Compound & Space group & System & Theory & Remark & Substitution energy [eV] \\
\hline
Ca$_{3}$As$_{2}$P & P-62m & $\mathrm{Li_{Ca}}$ (site 2 of 2), substitution level 1/18 & DFT-PBEsol & - & 1.80 \\
Ta$_{4}$FeP & P4/mcc & $\mathrm{Pt_{Fe}}$, substitution level 1/4 & PET-OMat-S (machine-learned potential) & - & -0.58 \\
chalcopyrite CuAlS$_{2}$ & I-42d & $\mathrm{Ni_{Al}}$, substitution level 1/8 & DFT-r2SCAN & - & 2.47 \\
Pb$_{4}$Sn$_{3}$Se$_{2}$Te$_{5}$ & Cm & $\mathrm{In_{Pb}}$ (site 4 of 4), substitution level 1/12 & DFT-PBEsol & - & 0.44 \\
Sr$_{2}$Zn$_{3}$InAl$_{4}$ & C222 & $\mathrm{Ni_{Zn}}$ (4-fold site), substitution level 1/9 & DFT-r2SCAN & - & 0.06 \\
Zr5TaSb2 & C2/c & P substituting for Sb, 1 in 8 & BEEF-vdW & doubtful: it includes the strain energy of another functional's geometry & -0.44 \\
Cd3HgTe4 & I-42m & Sb substituting for Te, 1 in 16 & MACE-MPA-0 (machine-learned potential) & - & 1.01 \\
Ti3CAsN & P-3m1 & S substituting for N, 1 in 8 & DFT-PBEsol & - & 2.10 \\
TaW3S6Se2 & Pmm2 & Br substituting for Se, 1 in 4 & r2SCAN+D3(BJ) & - & -0.24 \\
SiO$_{2}$ & Cc & $\mathrm{Ge_{Si}}$ (site 2 of 2), substitution level 1/16 & AM05 & doubtful: it includes the strain energy of another functional's geometry & 4.05 \\
YZr2Zn9 & C2/m & Sc substituting for Zr, 1 in 6 & PET-OMat-S (machine-learned potential) & - & -0.07 \\
Ca$_{3}$In$_{12}$Sn & P4/mmm & $\mathrm{Mg_{In}}$ (site 3 of 5), substitution level 1/24 & DFT-r2SCAN & - & 0.17 \\
Hf$_{2}$Si & I4/mcm & $\mathrm{Co_{Hf}}$, substitution level 1/16 & r2SCAN+rVV10 & doubtful: it includes the strain energy of another functional's geometry & 2.53 \\
PtPdAgGa & P4mm & Sn substituting for Ga, 1 in 8 & PET-OMat-S (machine-learned potential) & - & 0.90 \\
Zr$_{3}$VN$_{4}$ & R-3m & $\mathrm{Co_{V}}$, substitution level 1/4 & DFT-PBEsol & doubtful & 2.61 \\
RuCo2Ni & Pmm2 & Mn substituting for Co (next to 6 Co, 2 Ni and 4 Ru), 1 in 16 & DFT-PBEsol & doubtful & -0.07 \\
LaAg$_{5}$ & P6/mmm & $\mathrm{Pt_{Ag}}$ (6-fold site), substitution level 1/30 & TM & doubtful: it includes the strain energy of another functional's geometry & -0.96 \\
Mg$_{6}$TiO$_{8}$ & Fm-3m & $\mathrm{Na_{Mg}}$, substitution level 1/24 & DFT-r2SCAN & - & 4.65 \\
Al & I4/mmm & Sb substituting for Al, 1 in 36 & DFT-PBEsol & - & 0.85 \\
Y2PdAg & Fm-3m & Zn substituting for Ag, 1 in 8 & r2SCAN+SOC & doubtful: it includes the strain energy of another functional's geometry & -0.13 \\
Mg$_{3}$Cd$_{3}$Se$_{5}$Te & P3m1 & $\mathrm{P_{Se}}$ (site 5 of 5), substitution level 1/20 & MACE-MPA-0 (machine-learned potential) & - & 1.94 \\
Pd2Ge & P31m & In substituting for Ge (site 1 of 2), 1 in 9 & DFT-HSE06 & doubtful: it includes the strain energy of another functional's geometry & 0.87 \\
ZrNb$_{2}$N$_{3}$ & P-6m2 & $\mathrm{O_{N}}$ (site 1 of 3), substitution level 1/24 & AM05 & doubtful: it includes the strain energy of another functional's geometry & -0.83 \\
LaYb3S6 & P21/m & As substituting for S (site 1 of 6), 1 in 24 & DFT-r2SCAN & doubtful & -0.18 \\
Zr$_{5}$Si$_{3}$ & Fmmm & $\mathrm{W_{Zr}}$ (14-fold site), substitution level 1/20 & PET-MAD-S 1.6 (machine-learned potential) & - & 0.59 \\
NaMgSb & P4/nmm & Ag substituting for Mg, 1 in 16 & PET-MAD-S 1.6 (machine-learned potential) & - & 1.06 \\
HfNi2B2 & I4/mmm & Zr substituting for Hf, 1 in 5 & DFT-HSE06 & - & -0.01 \\
ZnTiSiO5 & Cc & Sb substituting for Si, 1 in 4 & DFT-HSE06 & - & 6.86 \\
wolframite-type InVO$_{4}$ & P2/c & $\mathrm{Sc_{V}}$, substitution level 1/4 & r2SCAN-L & doubtful: it includes the strain energy of another functional's geometry & 1.69 \\
beta-Ga$_{2}$Se$_{3}$ & - & $\mathrm{Mo_{Ga}}$ (site 1 of 2), substitution level 1/12 & r2SCAN+rVV10 & doubtful: it includes the strain energy of another functional's geometry & 2.50 \\
Na$_{2}$ScSbSe$_{4}$ & P2/m & $\mathrm{Sn_{Sb}}$, substitution level 1/4 & DFT (LDA) & doubtful: it includes the strain energy of another functional's geometry & -0.11 \\
Ti$_{6}$AuGa$_{5}$ & Immm & $\mathrm{W_{Ti}}$ (next to 2 Au, 6 Ga and 4 Ti), substitution level 1/18 & DFT-r2SCAN & - & 1.18 \\